First-principles data

A neutral Ga-on-P antisite defect (GaP) (site 6 of 6) in ordered Ga0.5Al0.5P0.75As0.25 [P1, no. 1] (32-atom cell) was studied in r²SCAN (remark: doubtful: the moment doesn't fit the electron count, so bands are partly filled on this k-mesh), where its calculated maximum gap around the Fermi energy equals 0.719 eV and its calculated ε(lowest unoccupied) − ε(highest occupied) equals 0.000 eV.